Computed values

## RhCuH2 (R-3m)
r²SCAN results
E_form: 0.04 eV/atom

## tetragonal Rb2AgSbCl6 (#87)
r2SCAN+rVV10 results
E_form: -1.53 eV/atom

## hexagonal delafossite copper scandium oxide
r2SCAN+rVV10 results
E_form: -2.62 eV/atom

## KNi3GaS2 (R-3m)
r²SCAN results
E_form: -0.59 eV/atom